Simulation summary

Task: estimate the r2SCAN+rVV10 result for beta-HfMo2O8.
Answer: density-of-states mass of the electrons 2.15 mₑ, density-of-states mass of the holes 5.32 mₑ, electrons' least distance to the next band, among the states near their edge 0.11 eV, electron mass in the lightest direction 1.33 mₑ, electron mass in the heaviest direction 3.26 mₑ and distance from the electrons' edge to the other spin's 0.00 eV

Q: What does a calculation of effective masses (r2SCAN on HSE06's structure, without spin-orbit coupling) give for Zn3BeO4 in I-42m?
A: The density-of-states mass of the electrons is 0.29 mₑ, the density-of-states mass of the holes is 3.12 mₑ, the mean hole mass is 1.70 mₑ, the electrons' least distance to the next band, among the states near their edge is 3.91 eV, the electron mass in the lightest direction is 0.29 mₑ and the electron mass in the heaviest direction is 0.30 mₑ.

Q: What does r2SCAN, without spin-orbit coupling, at 300 K give for BaTe3 in P-421m?
A: The density-of-states mass of the electrons is 0.96 mₑ and the density-of-states mass of the holes is 7.63 mₑ.

Task: estimate the r2SCAN+rVV10 result for YMoB4 in Pbam.
Answer: density-of-states mass of the electrons 1.65 mₑ, density-of-states mass of the holes 1.45 mₑ, electrons' least distance to the next band, among the states near their edge 0.05 eV, electron mass in the lightest direction 0.45 mₑ, electron mass in the heaviest direction 0.85 mₑ and distance from the electrons' edge to the other spin's 0.00 eV

Q: What does r2SCAN meta-GGA give for Ca2Mg2As2O in C2/m?
A: The density-of-states mass of the electrons is 0.68 mₑ, the density-of-states mass of the holes is 0.83 mₑ, the electrons' least distance to the next band, among the states near their edge is 0.55 eV, the electron mass in the lightest direction is 0.21 mₑ, the electron mass in the heaviest direction is 2.61 mₑ and the distance from the electrons' edge to the other spin's is 0.00 eV.

Q: What does r2SCAN+rVV10, without spin-orbit coupling, at 300 K give for InGeSe in R-3m?
A: The density-of-states mass of the electrons is 0.06 mₑ and the density-of-states mass of the holes is 0.48 mₑ.

Q: What does a calculation of effective masses (r2SCAN on HSE06+D3's structure, without spin-orbit coupling) give for AlTe in R-3m?
A: The density-of-states mass of the electrons is 1.16 mₑ, the density-of-states mass of the holes is 0.54 mₑ, the mean hole mass is 0.35 mₑ, the electrons' least distance to the next band, among the states near their edge is 0.53 eV, the electron mass in the lightest direction is 0.26 mₑ and the electron mass in the heaviest direction is 0.50 mₑ.

Task: estimate the r2SCAN meta-GGA result for ReP3 in Pnma.
Answer: density-of-states mass of the electrons 1.06 mₑ, density-of-states mass of the holes 0.58 mₑ, electrons' least distance to the next band, among the states near their edge 0.08 eV, electron mass in the lightest direction 0.33 mₑ, electron mass in the heaviest direction 1.24 mₑ and distance from the electrons' edge to the other spin's 0.00 eV

Q: What does r2SCAN+rVV10 give for Sr4As2O in I4/mmm?
A: The density-of-states mass of the electrons is 0.35 mₑ, the density-of-states mass of the holes is 2.24 mₑ, the electrons' least distance to the next band, among the states near their edge is 0.64 eV, the electron mass in the lightest direction is 0.23 mₑ, the electron mass in the heaviest direction is 0.88 mₑ and the distance from the electrons' edge to the other spin's is 0.00 eV.

Task: estimate the r2SCAN+rVV10 result for Na3Mg2SbO6 in C2/m.
Answer: density-of-states mass of the electrons 0.41 mₑ, density-of-states mass of the holes 13.23 mₑ, electrons' least distance to the next band, among the states near their edge 3.77 eV, electron mass in the lightest direction 0.40 mₑ, electron mass in the heaviest direction 0.46 mₑ and distance from the electrons' edge to the other spin's 0.00 eV

Q: What does r2SCAN+rVV10 give for YAlTe3 in Ama2?
A: The density-of-states mass of the electrons is 1.02 mₑ, the density-of-states mass of the holes is 0.69 mₑ, the electrons' least distance to the next band, among the states near their edge is 0.14 eV, the electron mass in the lightest direction is 0.20 mₑ, the electron mass in the heaviest direction is 28.02 mₑ and the distance from the electrons' edge to the other spin's is 0.00 eV.

Task: estimate the a calculation of effective masses (r2SCAN on HSE06's structure, without spin-orbit coupling) result for ZrTaO4 in C2/m.
Answer: density-of-states mass of the electrons 2.89 mₑ, density-of-states mass of the holes 4.85 mₑ, mean hole mass 1.38 mₑ, electrons' least distance to the next band, among the states near their edge 0.00 eV, electron mass in the lightest direction 0.93 mₑ and electron mass in the heaviest direction 1.50 mₑ

Task: estimate the r2SCAN meta-GGA result for ordered CdSn0.5Ge0.5P2 in I-4.
Answer: density-of-states mass of the electrons 0.09 mₑ, density-of-states mass of the holes 0.50 mₑ, electrons' least distance to the next band, among the states near their edge 0.68 eV, electron mass in the lightest direction 0.09 mₑ, electron mass in the heaviest direction 0.10 mₑ and distance from the electrons' edge to the other spin's 0.00 eV

Q: What does r2SCAN+U+rVV10, without spin-orbit coupling, at 300 K give for ZnTiF6 in R-3?
A: The density-of-states mass of the electrons is 22.26 mₑ and the density-of-states mass of the holes is 11.12 mₑ.

Q: What does a calculation of effective masses (r2SCAN on HSE06's structure, without spin-orbit coupling) give for ordered Mg0.25Zn0.75Se in P-43m?
A: The density-of-states mass of the electrons is 0.15 mₑ, the density-of-states mass of the holes is 2.43 mₑ, the mean hole mass is 0.81 mₑ, the electrons' least distance to the next band, among the states near their edge is 1.35 eV, the electron mass in the lightest direction is 0.15 mₑ and the electron mass in the heaviest direction is 0.15 mₑ.

Q: What does a calculation of effective masses (r2SCAN on HSE06's structure, without spin-orbit coupling) give for Ga2AlN3 in Imm2?
A: The density-of-states mass of the electrons is 0.23 mₑ, the density-of-states mass of the holes is 2.04 mₑ, the mean hole mass is 1.03 mₑ, the electrons' least distance to the next band, among the states near their edge is 3.05 eV, the electron mass in the lightest direction is 0.23 mₑ and the electron mass in the heaviest direction is 0.24 mₑ.